First-principles data

Compound	Space group	System	Method	Result
Hg3SnF6	Pa-3	-	r²SCAN with independent particles and HSE06's gap	spread in the absorption edge across light polarizations 0.00 eV; α at λ = 589 nm 0.00 per μm
Sr3SnTe4	I4/mmm	gap: HSE06, wavelength: 589, thickness: 500	r²SCAN with independent particles and HSE06's gap	spread in the absorption edge across light polarizations 1.33 eV; α at λ = 589 nm 56.04 per μm; maximum theoretical power conversion efficiency (PCE) of a solar absorber layer 500 nm thick 33.0 %; high-frequency dielectric constant ε∞ in the independent-particle approximation 9.15
BaSn4Ta4O15	Cm	gap: G0W0, wavelength: 285, thickness: 500	r²SCAN with independent particles and G0W0's gap	spread in the absorption edge across light polarizations 0.08 eV; α at λ = 285 nm 5.92 per μm; high-frequency dielectric constant ε∞ in the independent-particle approximation 4.61; Abbe number 21.8
MgB2O4	C2/c	gap: HSE06, wavelength: 157, thickness: 500	r²SCAN with independent particles and HSE06's gap	spread in the absorption edge across light polarizations 0.55 eV; α at λ = 157 nm 0.00 per μm; high-frequency dielectric constant ε∞ in the independent-particle approximation 2.77; Abbe number 108.1
LiPHF5	P1	gap: HSE06, wavelength: 157, thickness: 500	r²SCAN with independent particles and HSE06's gap	spread in the absorption edge across light polarizations 0.38 eV; α at λ = 157 nm 0.00 per μm; high-frequency dielectric constant ε∞ in the independent-particle approximation 1.92; Abbe number 117.1
NaSnTeI	Pmm2	gap: G0W0, wavelength: 1064, thickness: 500	r²SCAN+rVV10 with independent particles and G0W0's gap	spread in the absorption edge across light polarizations 0.41 eV; maximum theoretical power conversion efficiency (PCE) of a solar absorber layer 500 nm thick 23.0 %; high-frequency dielectric constant ε∞ in the independent-particle approximation 16.89
Mg5TaO3N3	Cm	gap: HSE06, wavelength: 1550, thickness: 500	r²SCAN+rVV10 with independent particles and HSE06's gap	spread in the absorption edge across light polarizations 2.05 eV; α at λ = 1550 nm 0.00 per μm; maximum theoretical power conversion efficiency (PCE) of a solar absorber layer 500 nm thick 17.4 %; high-frequency dielectric constant ε∞ in the independent-particle approximation 5.18
Ge2AsS2	C2/m	-	r²SCAN+D4 with independent particles and HSE06's gap	spread in the absorption edge across light polarizations 0.67 eV